formula & system & method & shortest Sb-O distance (center to ligand) [Å] & longest Sb-O distance (center to ligand) [Å] & O-Sb-O angle [degrees] \\
\hline
gaseous SbO(OH) & name: hydroxooxoantimony & ωB97X-D3(BJ) & 1.791 & 1.943 & 102 \\